{"compound": "noncrystalline SiO2 surface with 4.1 OH per 100 Å²", "system": "etch step (*O)2SiF2 + NH3(g) → (*O)SiF2(NH2) + *OH (NH3 breaking the Si-O back bond; once the site has reacted with 1 HF), cleavage of the 1.59 Å bond of the Si initially coordinated by F at 1.57 and 1.58 Å and O at 1.59 and 1.61 Å, cell area 1.45 nm²", "method": "r2SCAN+rVV10", "remark": "not checked against measurements; one patch of a glass that a learned potential made; one site of one small amorphous model; the surface is metastable, as it has a lower form", "adsorption energy E_ads before reaction (negative = exothermic) [eV]": -0.82}